Simulation summary

compound  space group  system  method  remark  result  measured
Cd2HgSe4Zn  Amm2  aluminum on the cadmium site (Al_Cd), 1 in 8  HSE06  doubtful: it includes the strain energy of another functional's geometry  substitution energy 0.41 eV  -
AsHf (001) surface  Cmcm  4.4 Å film  optB86b-vdW  -  density of states within about 0.2 eV of the Fermi level 0.556 states/eV per atom  -
LaCu2Si2  Fmmm  -  HSE06  -  computed band gap 0.00 eV  LaCu2Si2 (ThCr2Si2 type, I4/mmm): band gap = 0 eV (a metal, no gap)
Y3NiCu2Al3  P-62m  -  HSE06  -  computed band gap 0.00 eV  -
Co3MnNi3Pt  Pmm2  iron on the platinum site (Fe_Pt), 1 in 4  r²SCAN  -  density of states within about 0.4 eV of the Fermi level 0.789 states/eV per atom; spin polarisation near the Fermi level -59.85 %; net spin moment of the cell 49.35 μB; largest spin moment on one atom 3.574 μB  -
Ba3CaO9Ru2  P-3m1  -  vdW-DF2  -  density of states within about 0.4 eV of the Fermi level 0.628 states/eV per atom  -
zircon-type GdO4V  -  hydrogen on the oxygen site (H_O), 1 in 24  r²SCAN  -  substitution energy 4.79 eV  -
AgAl4Cu3La2  P-4m2  -  WC  -  density of states within about 0.4 eV of the Fermi level 0.650 states/eV per atom  -
Ga8TeSe6S  P3m1  neutral Se vacancy (site 5 of 6), 48-atom cell, from the pure elements  HSE06+D3(BJ)  doubtful: it includes the strain energy of another functional's geometry  formation energy 3.49 eV  -
Ag2AuGaF6  C2/m  (010) surface, 4.3 Å film  SevenNet-l3i5 (machine-learned potential)  -  surface energy 0.27 J/m²  -
CNb2Sb (11-20) surface  R-3m  11.4 Å film  MS-PBEl  -  density of states within about 0.2 eV of the Fermi level 0.665 states/eV per atom  -
Ca2Cu3ZnGe4  P-4m2  neutral Ca vacancy, 30-atom cell, from the pure elements  LDA  doubtful: it includes the strain energy of another functional's geometry  formation energy 4.29 eV  -
InGeS3  -  Cd substituting for In in a sheet, 1 in 8  PBEsol  -  work function 6.28 eV  -
In5AlP4Sb2  Pmm2  neutral Sb-on-In antisite (next to 2 P and 2 Sb), 24-atom cell, from the pure elements  r2SCAN+D3(BJ)  -  formation energy 1.88 eV  -
As4Ba3Pt  Immm  neutral interstitial helium (He_i), 40-atom cell, from the pure elements  vdW-DF-cx  doubtful: it includes the strain energy of another functional's geometry  formation energy 0.37 eV  -
AlCu3 (11-20) surface  P3m1  6.6 Å film  EAM (force field)  -  surface energy 1.41 J/m²  -
KHfBr2Cl  Cmcm  -  MACE-MPA-0 (machine-learned potential)  doubtful: the cell and its end members may not have kept one structure  energy of mixing from KHfCl3 and KHfBr3 in the P63/mmc structure -13.71 meV/atom  -
PtS6Sn2  C2/m  -  r2SCAN+D3(BJ)  -  mean electron effective mass 0.46 electron masses  -
CaLa2Ni2 (100) surface  Cmmm  8.3 Å film  r²SCAN  -  mean distance to the nearest neighbour 2.649 Å; distance between the film's outermost nuclei 6.873 Å; shortest distance between two atoms 2.366 Å  -
Br6CrCs2Li (10-10) surface  P-3m1  12.9 Å film  r²SCAN  -  mean distance to the nearest neighbour 2.771 Å; distance between the film's outermost nuclei 10.68 Å; shortest distance between two atoms 2.515 Å  -
MgSc4Se8Zn  F-43m  -  PBEsol  -  hole mass (harmonic mean over directions) 0.333 m_e; shear modulus (Hill average) 22.09 GPa; Young's modulus (Hill average) 59.51 GPa; highest zone-centre vibration of the computed cell 300.4 cm⁻¹; energy of mixing from MgSc2Se4 and ZnSc2Se4 in the Fd-3m structure 2.332 meV/atom; Poisson's ratio (Hill average) 0.347  -
Fe2VW  -  (110)-oriented film, about 8 Å thick, with Ru for the outermost Fe  WC  -  density of states within about 0.2 eV of the Fermi level 0.799 states/eV per atom  -
NiPV  P-62m  -  rev-vdW-DF2  doubtful: the average over energy may be far from the value at the Fermi level itself, and can even change the other way  density of states within about 0.4 eV of the Fermi level 0.933 states/eV per atom  -
AlCu2InO4  Pmma  magnesium on the copper site (Mg_Cu) (site 1 of 2), 1 in 8  PBEsol  -  substitution energy -1.22 eV  -